Simulation summary

At the r²SCAN level, an interstitial Co atom in low-density a-SiO2 (+1 charge state, average over supercells) (remark: the glass is a bond-switching model) shows a Bader charge of Co (at the transition state of migration) of 0.81 e, a net spin moment (at the transition state of migration) of 2 μB, a distance from Co to its nearest atom (at the transition state of migration) of 2.04 Å and a strain energy of the glass (at the transition state of migration) of 0.60 eV.

At the r2SCAN on r2SCAN+rVV10 geometries level, a surface Co atom (bonded to 9 Co, and to Ti of the adsorbate; 0.2 Å below the adsorbate-free surface's top heavy atom) beside intact adsorbed TiCl4 on bare Co(0001) surface (adsorbed at an areal density of 1.19/nm²) shows a Bader charge of Co (ground state) of -0.41 e, a Bader charge of Co (with the core hole, counting its charge) of -0.43 e, a local spin moment of Co (ground state) of 1.30 μB and a local spin moment of Co (with the core hole) of 0.20 μB.

According to r²SCAN, (0001) cleavage through a layer of substitutional Co on Ru sites in Ru (space group P6_3/mmc, hexagonal) (Co coverage 3.95 atoms nm⁻² or 1 per 4 primitive 1×1 cells of the plane, no net cell charge, cut through a 2.13 Å interlayer gap, Co embedded in the bulk before separation) has a Bader charge of Co of 0.16 e, a shortest Co-Ru distance of 2.608 Å, a magnetic moment of Co of 1.39 μB and an expansion normal to the sheet of -0.11 Å.

At the r2SCAN on r2SCAN+rVV10 geometries level, a surface Co atom (bonded to 7 Si, and to C of the adsorbate; 0.5 Å below the adsorbate-free surface's top heavy atom) beside intact adsorbed Co2(CO)8 on adsorbate-free (111) surface of CoSi2 with Si/Co/Si as its top three atomic layers (adsorbed at an areal density of 0.91/nm²) (remark: at best metastable, as a reacted form is lower) shows a Bader charge of Co (ground state) of -0.85 e and a Bader charge of Co (with the core hole, counting its charge) of -0.64 e.